At the rev-vdW-DF2 level, the band of the Ge-Cl stretch of Cl bonded to Ge (one mode per cell) at the reacting site before the step Cl* + H* → HCl(g) (at two top atoms that face each other across a trough (Ge-Cl and Ge-H)) on otherwise H-passivated (110) surface of Si (supercell cross-section 1.3 nm²) (remark: not checked against measurements) shows an out-of-plane IR intensity per cell of 9.6 km/mol. According to optB88-vdW//rev-vdW-DF2, H2O* → OH* + H* on Cp-precovered Mo(321) (2.4 Cp/nm²) (cell cross-section 1.67 nm^2) (remark: not checked against measurements; the layer rearranges into a lower form than its reference; the layer has a lower arrangement that the search missed) has a reaction energy with each species adsorbed separately of -1.73 eV. According to PBEsol on HSE06 geometries, S on O's site next to Sc on Hf's site in monoclinic HfO2 (P21/c) (charge 0, spin 1/2, on the O site with 3 Hf at a mean 2.08 Å, about C1 symmetry, nucleus: Sc with 6 O at 2.06 to 2.39 Å and 1 S at 2.41 Å, part of the defect, 2.41 Å from the atom with the most spin) (remark: this charge is never the stable one) has a Voronoi atomic spin population ρ of 0.021 electrons. At the r2SCAN-D4//ωB97X-D3(BJ) level, gaseous Ni(OH)(hfac)⁺ (doublet, cation of: (hexafluoroacetylacetonato)(hydroxo)nickel) (remark: a ground state's spin is unsure) shows an electronic energy of the quartet relative to the doublet of 0.01 eV. At the HSE06 at r2SCAN's lattice level, Si on Y's site next to interstitial H in cubic Y2O3 (Ia-3) (charge 0, C3 symmetry) (remark: the structure may be metastable in r2SCAN) shows a Si–H bond length at the defect of 1.452 angstrom. According to rev-vdW-DF2, CH3CHCH3* dissociating to CH3CHCH2* + H* on Al/Cu-terminated θ-CuAl2(101) has a transition-state C–H bond length for the bond being broken of 1.78 angstrom, an imaginary frequency of the transition state (magnitude, rigid slab) of 731 cm^-1, a q_ads(TS), net Bader charge of -0.75 e and a ΔZPE‡ (forward) of -0.19 eV. At the DD-PBE0 + transition-state theory with r2SCAN prefactors level, H interstitial in 3:1:2 (In:W:Zn) amorphous In-W-Zn oxide (155-atom cell, configuration 5) (remark: a learned potential made the glass; the activation energy is too high, to judge by measurements on In-Ga-Zn oxides) shows an activation energy of the defect diffusion coefficient, charge +1, 100–400 °C of 1.15 eV and a common logarithm of the pre-exponential diffusion constant D₀ in cm² s⁻¹, charge state +1, 100 to 400 °C of -2.1. According to RPBE//rev-vdW-DF2, the decomposition of surface-bound CHOH to surface-bound HCO and hydrogen adatom on Ir(100) has an activation energy from the adsorbed reactant of 0.46 eV.